DFT results

B1 ScN, (001) facet, 15.8 Å film | DFT (PBE) | workfunction: 3.57 eV
O3-NaRhO2 (R-3m), (11-20) surface, 9.4 Å film | DFT (PBEsol) | workfunction: 3.65 eV